First-principles data

Task: estimate the r²SCAN result for La$_{2}$HfN$_{2}$Se$_{2}$ (I4/mmm, tetragonal).
Answer: bulk over shear modulus 1.57, longitudinal sound speed 5.01 km/s, transverse sound speed 2.94 km/s, mean sound speed 3.26 km/s, Debye temperature 357 K and minimum lattice thermal conductivity 0.82 W/(m K)

Q: What does r²SCAN+rVV10 give for BaAg$_{6}$Bi$_{2}$ (P4/mmm, tetragonal) (remark: metallic, and in good metals electrons carry most of the heat)?
A: The bulk over shear modulus is 3.61, the longitudinal sound speed is 2.96 km/s, the transverse sound speed is 1.33 km/s, the mean sound speed is 1.50 km/s, the Debye temperature is 155 K and the minimum lattice thermal conductivity is 0.38 W/(m K).

Task: estimate the r²SCAN result for Sr$_{2}$YAg$_{5}$S$_{6}$ (C2/m, monoclinic).
Answer: bulk over shear modulus 2.97, longitudinal sound speed 4.10 km/s, transverse sound speed 1.98 km/s, mean sound speed 2.22 km/s, Debye temperature 236 K and minimum lattice thermal conductivity 0.57 W/(m K)

Task: estimate the r²SCAN+U result for Cu$_{2}$Mn$_{3}$Sn(PO$_{4}$)$_{6}$ (P1, triclinic).
Answer: bulk over shear modulus 2.64, longitudinal sound speed 6.99 km/s, transverse sound speed 3.50 km/s, mean sound speed 3.93 km/s, Debye temperature 511 K and minimum lattice thermal conductivity 1.5 W/(m K)

Q: What does r²SCAN+rVV10 give for ordered CdTe$_{0.75}$Se$_{0.25}$ (P$\bar{4}$3m, cubic)?
A: The bulk over shear modulus is 3.31, the longitudinal sound speed is 3.32 km/s, the transverse sound speed is 1.54 km/s, the mean sound speed is 1.74 km/s, the Debye temperature is 161 K and the minimum lattice thermal conductivity is 0.35 W/(m K).

Task: estimate the r²SCAN+rVV10 result for AgBi$_{2}$F$_{12}$ (P$\bar{1}$, triclinic).
Answer: bulk over shear modulus 2.43, longitudinal sound speed 2.52 km/s, transverse sound speed 1.30 km/s, mean sound speed 1.46 km/s, Debye temperature 179 K and minimum lattice thermal conductivity 0.49 W/(m K)

Task: estimate the r²SCAN result for Cu$_{3}$SbS$_{3}$ (P2$_{1}$2$_{1}$2$_{1}$, orthorhombic).
Answer: bulk over shear modulus 2.70, longitudinal sound speed 3.68 km/s, transverse sound speed 1.83 km/s, mean sound speed 2.06 km/s, Debye temperature 229 K and minimum lattice thermal conductivity 0.57 W/(m K)

Q: What does r²SCAN give for Y$_{2}$MgZn$_{2}$ (Cmmm, orthorhombic) (remark: metallic, and in good metals electrons carry most of the heat)?
A: The bulk over shear modulus is 1.74, the longitudinal sound speed is 4.55 km/s, the transverse sound speed is 2.59 km/s, the mean sound speed is 2.88 km/s, the Debye temperature is 301 K and the minimum lattice thermal conductivity is 0.67 W/(m K).

Q: What does r²SCAN+rVV10 give for C28H22N2Nd2O18 (P-1)?
A: The bulk over shear modulus is 2.20, the longitudinal sound speed is 4.60 km/s, the transverse sound speed is 2.45 km/s, the mean sound speed is 2.73 km/s, the Debye temperature is 380 K and the minimum lattice thermal conductivity is 1.2 W/(m K).

Q: What does r²SCAN give for ZrCu$_{2}$As$_{2}$ (P$\bar{3}$m1, trigonal) (remark: metallic, and in good metals electrons carry most of the heat)?
A: The bulk over shear modulus is 2.74, the longitudinal sound speed is 4.97 km/s, the transverse sound speed is 2.46 km/s, the mean sound speed is 2.76 km/s, the Debye temperature is 319 K and the minimum lattice thermal conductivity is 0.83 W/(m K).

Q: What does r²SCAN give for Na$_{3}$TlO$_{2}$ (Pnma, orthorhombic)?
A: The bulk over shear modulus is 1.51, the longitudinal sound speed is 4.00 km/s, the transverse sound speed is 2.37 km/s, the mean sound speed is 2.63 km/s, the Debye temperature is 304 K and the minimum lattice thermal conductivity is 0.74 W/(m K).

Task: estimate the r²SCAN result for indium(II) sulfide (Pnnm, orthorhombic).
Answer: bulk over shear modulus 1.41, longitudinal sound speed 3.30 km/s, transverse sound speed 1.99 km/s, mean sound speed 2.20 km/s, Debye temperature 225 K and minimum lattice thermal conductivity 0.48 W/(m K)

Q: What does r²SCAN give for Ba2Pt4AgGa3 (P-4m2) (remark: metallic, and in good metals electrons carry most of the heat)?
A: The bulk over shear modulus is 5.76, the longitudinal sound speed is 3.30 km/s, the transverse sound speed is 1.24 km/s, the mean sound speed is 1.41 km/s, the Debye temperature is 151 K and the minimum lattice thermal conductivity is 0.42 W/(m K).

Task: estimate the r²SCAN result for BiGaCrO6 (P42nm).
Answer: bulk over shear modulus 2.57, longitudinal sound speed 6.55 km/s, transverse sound speed 3.31 km/s, mean sound speed 3.72 km/s, Debye temperature 498 K and minimum lattice thermal conductivity 1.5 W/(m K)

Task: estimate the r²SCAN result for ordered NiGe$_{0.125}$Si$_{0.875}$ (P$\bar{1}$, triclinic) (remark: metallic, and in good metals electrons carry most of the heat).
Answer: bulk over shear modulus 2.03, longitudinal sound speed 6.78 km/s, transverse sound speed 3.70 km/s, mean sound speed 4.12 km/s, Debye temperature 535 K and minimum lattice thermal conductivity 1.5 W/(m K)

Q: What does r²SCAN give for Hf2NiPdCu2Al2 (P-4m2) (remark: metallic, and in good metals electrons carry most of the heat)?
A: The bulk over shear modulus is 3.35, the longitudinal sound speed is 4.77 km/s, the transverse sound speed is 2.21 km/s, the mean sound speed is 2.49 km/s, the Debye temperature is 301 K and the minimum lattice thermal conductivity is 0.85 W/(m K).

Q: What does r²SCAN+rVV10 give for BaSn$_{2}$Bi (Cmcm, orthorhombic) (remark: metallic, and in good metals electrons carry most of the heat)?
A: The bulk over shear modulus is 2.79, the longitudinal sound speed is 2.69 km/s, the transverse sound speed is 1.33 km/s, the mean sound speed is 1.49 km/s, the Debye temperature is 136 K and the minimum lattice thermal conductivity is 0.28 W/(m K).

Q: What does r²SCAN+U give for Sr2CoMoO6 (P21/c)?
A: The bulk over shear modulus is 2.30, the longitudinal sound speed is 6.39 km/s, the transverse sound speed is 3.35 km/s, the mean sound speed is 3.75 km/s, the Debye temperature is 482 K and the minimum lattice thermal conductivity is 1.4 W/(m K).

Task: estimate the r²SCAN result for EuCo$_{2}$As$_{2}$ (I4/mmm, tetragonal) (remark: metallic, and in good metals electrons carry most of the heat).
Answer: bulk over shear modulus 1.59, longitudinal sound speed 4.37 km/s, transverse sound speed 2.56 km/s, mean sound speed 2.84 km/s, Debye temperature 330 K and minimum lattice thermal conductivity 0.80 W/(m K)

Task: estimate the r²SCAN+U+rVV10 result for diamminedichloronickel(II) (C2/m, monoclinic).
Answer: bulk over shear modulus 1.97, longitudinal sound speed 4.37 km/s, transverse sound speed 2.40 km/s, mean sound speed 2.68 km/s, Debye temperature 366 K and minimum lattice thermal conductivity 1.1 W/(m K)

Task: estimate the r²SCAN result for Hf3Ru4Ga (R-3m) (remark: metallic, and in good metals electrons carry most of the heat).
Answer: bulk over shear modulus 2.20, longitudinal sound speed 5.10 km/s, transverse sound speed 2.71 km/s, mean sound speed 3.03 km/s, Debye temperature 358 K and minimum lattice thermal conductivity 0.92 W/(m K)

Q: What does r²SCAN give for MnRh6Zn5 (Cmmm) (remark: metallic, and in good metals electrons carry most of the heat)?
A: The bulk over shear modulus is 2.27, the longitudinal sound speed is 5.42 km/s, the transverse sound speed is 2.85 km/s, the mean sound speed is 3.19 km/s, the Debye temperature is 400 K and the minimum lattice thermal conductivity is 1.1 W/(m K).

Q: What does r²SCAN give for Ti3Co5 (Cmmm) (remark: metallic, and in good metals electrons carry most of the heat)?
A: The bulk over shear modulus is 2.12, the longitudinal sound speed is 6.23 km/s, the transverse sound speed is 3.35 km/s, the mean sound speed is 3.74 km/s, the Debye temperature is 479 K and the minimum lattice thermal conductivity is 1.3 W/(m K).

Q: What does r²SCAN+U give for Rb8Fe2O7 (P21/c)?
A: The bulk over shear modulus is 2.22, the longitudinal sound speed is 3.78 km/s, the transverse sound speed is 2.01 km/s, the mean sound speed is 2.24 km/s, the Debye temperature is 240 K and the minimum lattice thermal conductivity is 0.56 W/(m K).